Simulation summary

| Compound | Case | Functional | Remark | Bader charge of the attacked Sr [e] | Bader charge of the leaving O [e] |
|---|---|---|---|---|---|
| SrTiO3 in the amorphous state | reaction Sr-O + NH3 → Sr-NH2 + H-O of one molecule with one Sr-O bond, at one 2.5 Å bond picked as typical, with the attacked Sr bonded to 8 O, and the leaving O to 1 Ti and 4 Sr at angles of 87°, 95°, 104° and 105° to the bond, before the molecule comes | r²SCAN+rVV10 | a learned potential made the glass | 1.60 | -1.30 |